With r2SCAN, we obtain for the tetragonal AlPt5(110) surface [#123] (9.8 Å thin film) an E_vac − EF of 5.3 eV.
Calculations on Hf substituting for Y in YPdZn [P31m] (1 in 9) with PET-OMat-S (machine-learned potential) yield a ΔE_sub of 0.8 eV.
With r2SCAN+D3(BJ), we obtain for iodine incorporated on the selenium sublattice (ISe) in triclinic Zr3S5Se [#1] (1 of 4 replaced) a cell length a of 3.691 Å, a b-axis length of 6.009 Å, a lattice constant c of 9.754 Å, an average distance from the impurity site to the 3 nearest atoms of 2.990 Å and a relative change in mean atomic volume of 1.423 %.
With DD-PBE0, we obtain for lead incorporated on the indium sublattice (PbIn) in tetragonal InAgMg2Te4 [#121] (1 of 5 replaced) a computed maximum bandgap in the neighbourhood of the Fermi energy of 0.837 eV, a total spin moment per cell of 1 μ_B and a maximum spin magnetic moment on a single atom of 0.139 μ_B.
Calculations on titanium incorporated on the scandium sublattice (TiSc) in cubic Os7Sc4Ge6 [#229] (1 of 8 replaced) with r2SCAN yield a ΔE_sub of 0.4 eV.
With AM05, we obtain for the monoclinic CdCu2GeSSe3(010) surface [#8] (16.0 Å thin film) (remark: doubtful: it includes the strain energy of another functional's geometry) an E_surf of 0.5 J m⁻².
Calculations on the tetragonal K2RbH2F(100) surface [#139] (7.9 Å thin film) with LDA yield an EA of 1.1 eV.
With HSE06, we obtain for triclinic ordered PdNiSn0.5Ge0.5 [#2] a mean density of states in a window of roughly ±0.4 eV centred on EF of 0.192 states/eV per atom and an energy of mixing ΔE_mix (reference states: PdNiSn and PdNiGe, both in space group P21/m) of 30.81 meV/atom.
With LDA, we obtain for cadmium incorporated on the silver sublattice (CdAg) in tetragonal AlAgSe2 [#115] (1 of 8 replaced) (remark: doubtful: it includes the strain energy of another functional's geometry) a ΔE_sub of 0.5 eV.
With PBEsol, we obtain for the tetragonal Al3Pt2Ru2Ti(110) surface [#99] (6.5 Å thin film) an E_vac − EF of 4.7 eV.
With r2SCAN, we obtain for tellurium incorporated on the bromine sublattice (TeBr) (2-fold site) in tetragonal ScNaRb2Br6 [#87] (1 of 30 replaced) a ΔE_sub of 3.2 eV.
With r2SCAN, we obtain for the (110) surface of TiMo2 [I4/mmm] (8.8 Å film) an E_surf of 2.6 J m⁻².
With AM05, we obtain for the rhombohedral Sn3Au2(10-10) surface [#167] (8.4 Å thin film) an E_vac − EF of 4.1 eV.
Calculations on the orthorhombic HfBaSe3(110) surface [#63] (10.0 Å thin film) with HLE16 yield an ionization energy of 6.3 eV.
Calculations on As substituting for S in Sc2CS [P63/mmc] (1 in 8) with r2SCAN yield a ΔE_sub of 2.9 eV.
Calculations on a neutral interstitial oxygen atom (O_{i}) in tetragonal Pt8Nb [#139] (supercell of 27 atoms) with PBEsol yield a mean density of states in a window of roughly ±0.4 eV centred on EF of 0.765 states/eV per atom.